[r2SCAN] rhombohedral Co4Cu intermetallic (R-3m, #166), (10-11)-oriented surface, 4.2 Å film: average DOS within approximately ±0.2 eV of the Fermi level = 0.687 states/eV per atom, spin polarisation of the electronic states near the Fermi level = -59.17 %, maximum site-projected spin moment = 2.058 μ_B
[LDA] orthorhombic Ca2Cu2Ga intermetallic (Immm, #71), (100)-oriented surface, 6.3 Å film (remark: doubtful): average DOS within approximately ±0.2 eV of the Fermi level = 0.606 states/eV per atom
[HSE06] tetragonal Co3Pt4Cu intermetallic (P4/mmm, #123) (remark: doubtful: the cells may be in different spin or electronic states, so their differences needn't come from the stated change): average DOS within approximately ±0.2 eV of the Fermi level = 0.432 states/eV per atom, spin polarisation of the electronic states near the Fermi level = -44.72 %, maximum site-projected spin moment = 2.405 μ_B
[PBEsol] cubic MgIrCoAl intermetallic (F-43m, #216), (110)-oriented surface, 8.4 Å film: average DOS within approximately ±0.2 eV of the Fermi level = 1.001 states/eV per atom, spin polarisation of the electronic states near the Fermi level = -43.31 %, maximum site-projected spin moment = 1.141 μ_B
[HSE06] HfTiNi2 (P21/m), (100) surface, 14.2 Å film: average DOS within approximately ±0.2 eV of the Fermi level = 0.433 states/eV per atom
[PBEsol] hexagonal Mn3Sn intermetallic (P63/mmc, #194), (0001)-oriented surface, 4.2 Å film (remark: doubtful): average DOS within approximately ±0.2 eV of the Fermi level = 1.353 states/eV per atom, spin polarisation of the electronic states near the Fermi level = -2.52 %
[r2SCAN] rhombohedral BaLa2Pt intermetallic (R-3m, #166): average DOS within approximately ±0.2 eV of the Fermi level = 1.429 states/eV per atom, mean Fermi speed = 1.821 10⁵ m/s
[SOGGA] hexagonal V4SnC2Se (P-6m2, #187): average DOS within approximately ±0.2 eV of the Fermi level = 0.703 states/eV per atom
[HSE03] tetragonal Ir8Pt intermetallic (I4/mmm, #139): average DOS within approximately ±0.2 eV of the Fermi level = 0.853 states/eV per atom
[r2SCAN+rVV10] rhombohedral sodium technetium iodide (Na2TcI6) (R-3, #148), two-dimensional crystal, 1 layer: average DOS within approximately ±0.2 eV of the Fermi level = 1.513 states/eV per atom
[LDA] monoclinic gold oxide (AuO) (C2/c, #15): average DOS within approximately ±0.2 eV of the Fermi level = 0.242 states/eV per atom
[HSE06] tetragonal Gd2AgZn intermetallic (P4/mmm, #123), (110)-oriented surface, 10.1 Å film: average DOS within approximately ±0.2 eV of the Fermi level = 0.690 states/eV per atom, spin polarisation of the electronic states near the Fermi level = 24.87 %, maximum site-projected spin moment = 7.380 μ_B
[TM] orthorhombic zirconium tin selenide (ZrSnSe4) (Pmn21, #31), two-dimensional crystal, 1 layer: average DOS within approximately ±0.2 eV of the Fermi level = 0.187 states/eV per atom
[LDA (VWN)] tetragonal strontium palladium ruthenium germanide (SrPdRuGe2) (I-4m2, #119), (100)-oriented surface, 4.2 Å film (remark: doubtful): average DOS within approximately ±0.2 eV of the Fermi level = 0.619 states/eV per atom
[r2SCAN] La4YGa5 (P4/mmm), (101) surface, 10.8 Å film: average DOS within approximately ±0.2 eV of the Fermi level = 0.738 states/eV per atom
[HSE06] tetragonal MoPtNi2 intermetallic (I4/mmm, #139), (100)-oriented surface, 9.3 Å film: average DOS within approximately ±0.2 eV of the Fermi level = 0.574 states/eV per atom
[BEEF-vdW] quaternary Heusler CrFeCoGe (F-43m), (110) surface, 8.0 Å film (remark: doubtful): average DOS within approximately ±0.2 eV of the Fermi level = 0.968 states/eV per atom, spin polarisation of the electronic states near the Fermi level = 60.92 %, maximum site-projected spin moment = 2.560 μ_B
[HISS] tetragonal Ir4Co5 intermetallic (I4/mmm, #139), (110)-oriented surface, 11.0 Å film: average DOS within approximately ±0.2 eV of the Fermi level = 0.397 states/eV per atom, spin polarisation of the electronic states near the Fermi level = -1.29 %, maximum site-projected spin moment = 2.179 μ_B
[PBEsol] ScAu3 (Pmmn), (001) surface, 14.9 Å film: average DOS within approximately ±0.2 eV of the Fermi level = 0.470 states/eV per atom
[r2SCAN+SOC] monoclinic calcium rhodium antimonide (Ca2Rh2Sb) (C2/c, #15), (100)-oriented surface, 14.4 Å film: average DOS within approximately ±0.2 eV of the Fermi level = 0.377 states/eV per atom
[HSE03] orthorhombic hafnium zirconium nitride (Hf3Zr6N) (Cmc21, #36), (110)-oriented surface, 8.3 Å film: average DOS within approximately ±0.2 eV of the Fermi level = 0.766 states/eV per atom
[vdW-DF2] rhombohedral magnesium scandium selenide (MgSc2Se) (R-3m, #166), (11-20)-oriented surface, 9.0 Å film: average DOS within approximately ±0.2 eV of the Fermi level = 0.960 states/eV per atom
[r2SCAN+D3(BJ)-ATM] Mg2Rh2Zn (P4/mbm), (100) surface, 12.9 Å film (remark: doubtful): average DOS within approximately ±0.2 eV of the Fermi level = 0.330 states/eV per atom
[HSE06] Ca2Pd2Cu (Fdd2): average DOS within approximately ±0.2 eV of the Fermi level = 0.301 states/eV per atom
[PBEsol] tetragonal titanium aluminum antimonide (Ti5AlSb2) (I4/mcm, #140), (101)-oriented surface, 11.5 Å film: average DOS within approximately ±0.2 eV of the Fermi level = 1.182 states/eV per atom
[PBEsol] cubic TiAuCuIn intermetallic (F-43m, #216), (110)-oriented surface, 9.0 Å film: average DOS within approximately ±0.2 eV of the Fermi level = 0.620 states/eV per atom
[rev-vdW-DF2] orthorhombic SiSn (Fmmm, #69), (001)-oriented surface, 16.4 Å film, hydrogen-capped: average DOS within approximately ±0.2 eV of the Fermi level = 0.045 states/eV per atom
[r2SCAN] monoclinic niobium vanadium selenide (Nb2VSe4) (C2/m, #12), (010)-oriented surface, 5.2 Å film (remark: not the ground state; doubtful): average DOS within approximately ±0.2 eV of the Fermi level = 0.373 states/eV per atom, spin polarisation of the electronic states near the Fermi level = 33.19 %, maximum site-projected spin moment = 2.475 μ_B
[PBEsol] tetragonal ruthenium cobalt silicide (RuCo4Si5) (P4/mmm, #123), (110)-oriented surface, 8.0 Å film: average DOS within approximately ±0.2 eV of the Fermi level = 0.637 states/eV per atom
[rev-vdW-DF2] Pd7SnGe2 (I4/mmm), (100) surface, 6.0 Å film: average DOS within approximately ±0.2 eV of the Fermi level = 0.355 states/eV per atom
[PBEsol] tetragonal Fe7Co intermetallic (I4/mmm, #139), (100)-oriented surface, 9.9 Å film: average DOS within approximately ±0.2 eV of the Fermi level = 1.009 states/eV per atom, maximum site-projected spin moment = 2.673 μ_B
[r2SCAN] BaCaGa (P4/nmm), (101) surface, 4.3 Å film: average DOS within approximately ±0.2 eV of the Fermi level = 1.492 states/eV per atom